Simulation summary

| Compound | Space group | System | Theory | Remark | Result |
|---|---|---|---|---|---|
| ScGe | Pnma, no. 62 | - | r2SCAN | - | density of states within about 0.4 eV of the Fermi level 0.454 states/eV per atom |
| AgIn2PSe2 | I-4m2, no. 119 | - | MACE-MPA-0 (machine-learned potential) | - | volume 28.2 Å³/atom |
| NbV3O10 | Pm, no. 6 | - | DD-r2SCANH | - | calculated band gap 3.34 eV |
| MgPd3Cu2 | P-3m1, no. 164 | (10-10)-oriented surface, 11.1 Å film | PBEsol | doubtful: the k-mesh, or the interpolation on it, may be too coarse | work function 4.67 eV |